cubic Li₂RhSb (F4̄3m)
functional: r2SCAN+rVV10
bulk modulus B: 94 GPa

monoclinic Ac₂GaN₃ (C2/c)
functional: DFT (r2SCAN)
bulk modulus B: 122 GPa

monoclinic Sr₂CeRuO₆ (P2₁/c)
functional: DFT (r2SCAN)
bulk modulus B: 146 GPa

trigonal Pt₂SbTe₃ (P3̄m1)
functional: DFT (LDA)
bulk modulus B: 75 GPa